r2SCAN+rVV10 predicts that KAl4O2N3 in P-4m2 has a modulus of elasticity in shear of 70 GPa and a Young's modulus of elasticity of 180 GPa.

HSEsol predicts that InMg8Te6Se3 in P1, no. 1 has a calculated Eg^dir of 1.33 eV, a calculated band gap including spin-orbit coupling of 1.05 eV, a crystallographic density Dx of 3.92 g cm⁻³ and a decomposition energy (negative if stable) of 72 meV atom⁻¹.